[HSE06+BSE] CdBrI in P6_3mc, 4 GPa: refractive index at 589 nm with excitons = 2.495
[G0W0+BSE] Bi2Si2O7 in C2/m, -0.5% biaxial strain parallel to (001): refractive index at 589 nm with excitons = 2.064
[HSE06+BSE] MgZrO3 in R-3c: refractive index at 589 nm with excitons = 2.085
[HSE06+BSE] Ba3CaO4 in Cmmm: refractive index at 589 nm with excitons = 2.097
[HSE06+BSE] Ba3MgTa2O9 in P-3m1, at 6 GPa: refractive index at 589 nm with excitons = 2.196
[HSE06+BSE] MgSiO3 post-perovskite, uniaxial strain ε = +2.4% along [100]: refractive index at 589 nm with excitons = 1.823 [observed: unstrained MgSiO3 (enstatite): refractive index = 1.65 (approximate average index)]
[HSE06+BSE] Zn2B2SiO7 in P-42_1m: refractive index at 589 nm with excitons = 1.891
[HSE06+BSE] NaAlSe2 in I-42d: refractive index at 589 nm with excitons = 2.444
[HSE06+BSE] AlGaS2Se in Cmc2_1: refractive index at 589 nm with excitons = 2.699
[HSE06+BSE] ZrO2 in P42/nmc, +2.25% shear strain between [100] and [001]: refractive index at 589 nm with excitons = 2.335 [observed: ZrO2 (tetragonal, P42/nmc): refractive index = 2.05 (film, visible region, approximate)]
[HSE06+BSE] Sr2HfO4 in I4/mmm, 15 GPa: refractive index at 589 nm with excitons = 2.087
[HSE06+BSE] ordered Sn0.5Ge2.5N4 in F-43m: refractive index at 589 nm with excitons = 2.646